Computed values

With PBEsol on r2SCAN+rVV10 geometries, we obtain for a free-standing (-111) film of 6 cation layers cut from monoclinic (P21/c) Hf0.5Zr0.5O2 (Hf and Zr in alternate planes, 2×1 cell, bare, doped with 1 Si for Hf per 88 Å² cell, dopants in the outermost cation layer) (remark: the same calculation in r2SCAN+rVV10 missed its lab check) a silicon segregation energy ΔE$_{seg}$ (zero at the film center, negative = more stable) of -1.232 eV per Si.
Calculations on an unsupported 6-cation-layer ZrO$_2$ (001) slab cleaved from the monoclinic P21/c phase (2×1 cell, bare, 1 Si_Zr per 54 Å² cell, dopants in the second cation layer) with LDA on r2SCAN+rVV10 geometries (remark: the same calculation in r2SCAN+rVV10 missed its lab check; the doped film is only metastable with the dopants in the middle) yield a silicon segregation energy ΔE$_{seg}$ (zero at the film center, negative = more stable) of -0.384 eV per Si.
Calculations on a free-standing (101) film of 6 cation layers cut from tetragonal (P42/nmc) HfO2 (indexed on a 3.6 × 3.6 × 5.2 Å cell, with 2 H2O taken up on each face, doped with 1 Si for Hf per 45 Å² cell, dopants in the outermost cation layer at the face with the lower vacuum level before doping) with r2SCAN on r2SCAN+rVV10 geometries (remark: the same calculation in r2SCAN+rVV10 missed its lab check; includes the doped film's leaving its phase) yield a silicon segregation energy ΔE$_{seg}$ (zero at the film center, negative = more stable) of -0.889 eV per Si.